DFT results

compound	system	functional	energy relative to the unstrained cell [meV/atom]	mean in-plane stress, positive in tension [GPa]
zinc-blende GeSi	+1% (001) biaxial strain	DFT-r2SCAN	2.145	1.591